Crystal & Space group & System & Theory & Remark & Result \\
\hline
LaAsO3 & R3m & - & HSE & - & calculated band gap 5.31 eV \\
MgMoN2 & P63/mmc & +1% uniaxial strain along [0001] & r²SCAN & without LO-TO splitting & ω_max(Γ) 784 1/cm \\
Nb₂SSeTi₂ & #74 & - & rVV10 & - & cell volume per atom 18.5 Å³/atom \\
Mo₃S₄SeTe & #8 & under 2 GPa & GFN1-xTB (tight binding) & doubtful: it relaxed to a cell whose proportions differ from the given one's by over 8% & calculated band gap 1.14 eV \\